Simulation summary

At the LAK on r2SCAN geometries level, ZnS in the cubic F-43m structure with 1.56% of the Zn atoms replaced by Ga (4.0×10²⁰ cm⁻³) (periodic array of neutral dopants, at the undoped r2SCAN lattice, no spin-orbit coupling) (remark: not checked against measurements) shows a theoretical band center of the majority-spin Ga s states within the gap relative to E_VBM of 2.70 eV, a theoretical E_min − E_VBM of the majority-spin Ga s in-gap band of 2.55 eV, a theoretical maximum energy of the majority-spin Ga s-derived gap states above the VBM of 2.74 eV, an occupancy of the majority-spin in-gap Ga s level of 100 % and a share on Ga of the majority-spin Ga s level in the gap of 40 %.